Calculated properties

Crystal & Symmetry & System & Theory & Remark & Result \\
\hline
RuCuAl6 & Fm-3m & - & r2SCAN meta-GGA & doubtful & electronic density of states near the Fermi level (within about 0.2 eV) 0.360 states/eV per atom \\
TiRhCuGa & F-43m & on the lattice of TiRhCuSn & BEEF-vdW & - & electronic density of states near the Fermi level (within about 0.2 eV) 0.925 states/eV per atom; mean Fermi speed 2.548 10⁵ m/s; maximum local spin moment 0.000 Bohr magnetons \\